Computed values

1. half-Heusler BiRhHf: PBEsol (remark: without LO-TO splitting) highest optical phonon frequency at Γ 188 cm^-1
2. ordered Mg0.25Cd0.75Se [C2/m, No. 12]: r2SCAN (remark: without LO-TO splitting) highest optical phonon frequency at Γ 220 cm^-1
3. ZnPd6W [P4/mmm, No. 123]: MACE-MPA-0 (machine-learned potential) (remark: without LO-TO splitting) highest optical phonon frequency at Γ 221 cm^-1
4. NbYO4 [I41/amd, No. 141]: r2SCAN (remark: without LO-TO splitting) highest optical phonon frequency at Γ 909 cm^-1 [lab value: NbYO4 (M fergusonite (monoclinic), C2/c): highest zone-centre phonon 815 cm⁻¹ (powder, Raman-active modes only, Raman spectroscopy)]
5. Li2MgZnH6 [R3], at 6 GPa: r2SCAN (remark: without LO-TO splitting) highest optical phonon frequency at Γ 1582 cm^-1
6. Ru9MoTi2 [P-3m1, No. 164]: HSE06 (remark: without LO-TO splitting) highest optical phonon frequency at Γ 229 cm^-1
7. Ta3Si4 [I4/mmm, No. 139]: PET-OMat-S (machine-learned potential) (remark: without LO-TO splitting) highest optical phonon frequency at Γ 335 cm^-1
8. La2Ir2Au [Immm]: PBEsol (remark: without LO-TO splitting) highest optical phonon frequency at Γ 148 cm^-1
9. Cd2Pb3S2Se3 [R3m, No. 160]: PET-OMat-S (machine-learned potential) (remark: without LO-TO splitting) highest optical phonon frequency at Γ 226 cm^-1
10. Pb2Ge3 [R3m, No. 160]: PET-OMAD-S (machine-learned potential) (remark: without LO-TO splitting) highest optical phonon frequency at Γ 241 cm^-1
11. MgTe [Fm-3m, No. 225], biaxial ε∥ = +3%, (111) plane: PBEsol (remark: without LO-TO splitting) highest optical phonon frequency at Γ 135 cm^-1 [lab value: unstrained MgTe (phase not stated): zone-centre TO phonon 235 cm⁻¹ (300 K, Raman spectroscopy)]
12. Ca2Sb2O7 [C2/m, No. 12]: r²SCAN+D3(BJ) (remark: without LO-TO splitting) highest optical phonon frequency at Γ 860 cm^-1
13. ordered Ca0.5Sr0.5F [R-3m, No. 166]: PET-MAD-S 1.6 (machine-learned potential) (remark: without LO-TO splitting) highest optical phonon frequency at Γ 334 cm^-1
14. AlAg2Ca2 [Immm, No. 71]: HSE06 (remark: without LO-TO splitting) highest optical phonon frequency at Γ 247 cm^-1
15. CuPSe [Pmn21, No. 31]: MACE-MPA-0 (machine-learned potential) (remark: without LO-TO splitting) highest optical phonon frequency at Γ 302 cm^-1
16. RuLaBa2O6 [R-3, No. 148], +1.5% biaxial strain in (0001), no Poisson relaxation: HISS (remark: not the ground state; without LO-TO splitting) highest optical phonon frequency at Γ 763 cm^-1